Compound, Symmetry, System, Theory, Result
GaPd2CaSr, P2, 2 + 2 superlattice, r²SCAN, D(E) averaged from about 0.4 eV below to about 0.4 eV above EF 0.453 states/eV per atom
CoTeS, Pmn2_1, -, MACE-MPA-0 (machine-learned potential), cell volume per atom 17 Å3/atom
HgCdTe2, P3m1, 2 + 2 superlattice, Stillinger-Weber (force field), bulk modulus B 42 GPa
InGaSeS, P3m1, -, HSE06+D3, mass density 4.721 g/cm^3; ⟨dNN⟩ 2.491 Å; lattice parameter a 3.820 Å; lattice constant c 8.227 Å; average distance between In and its 4 nearest neighbours 2.535 Å